DFT results

compound  case  theory  remark  result
the reaction H2* → 2 H* on Ir(211) precovered with 2.2 (MeCp) per nm²  1.82 nm² cell  harmonic transition-state theory on r2SCAN+rVV10//rev-vdW-DF2  the same calculation in rev-vdW-DF2 missed its lab check on clean surfaces' barriers; it may split as it lands; the barrier may be too high, as the path starts above the reactants' lowest state; the saddle is mainly another motion than the bond's breaking  log10 k_f(200 °C) in s⁻¹ 7.2; log10 k_f(300 °C) in s⁻¹ 8.0; log10 k_f(400 °C) in s⁻¹ 8.6
hydroxylated bixbyite Y₂O₃(111) surface with 3.1 bridging OH groups per nm²  C atom (in C2H6Al; bonded to 3 H and Al; C-Al 1.97 Å) of the adsorbed product of the step O-H* + AlMe3 → O-AlMe2* + CH4, 0.52 nm⁻² coverage  r2SCAN+rVV10  the product may have lower forms  C–H bond length 1.10 angstrom; height above the topmost non-hydrogen atom of the adsorbate-free surface 2.2 angstrom
TiBr₄* → TiBr₃* + Br* over Al-terminated Al₃Ti(110) in the presence of 7.1 CH₃ per nm²  cell cross-section 1.4 nm^2  rev-vdW-DF2  this method missed its lab check on clean surfaces' barriers; the layer has a lower arrangement that the search missed; the search may have missed a lower arrangement of the layer; the layer is metastable; getting through the layer probably has a higher barrier  transition-state energy referenced to the vapor-phase reactant 0.73 eV
first transition state in the aqueous cleavage of the Si-O bond of Si(C(CH3)3)(OH)2-OSiH3 (a cluster model of a low-k film or a silane's monolayer) by HF2⁻  3 further explicit waters, etchant at 1 mol/L, associative path; at this point: Si-F forms  B3LYP-D4/C-PCM  -  Si–O(leaving group) distance 1.683 angstrom; absolute value of the imaginary frequency 150 1/cm; length of the partially formed Si-F bond 2.233 angstrom; attack angle relative to the bond to the leaving group 167 °